{"formula": "Al3As2Sb", "sg": "No. 156", "xc": "PW91", "electron band mass [m0]": 0.11}
{"formula": "Ga2Si2O7", "sg": "No. 227", "case": "at 6 GPa", "xc": "DFT (r2SCAN)", "electron band mass [m0]": 0.32}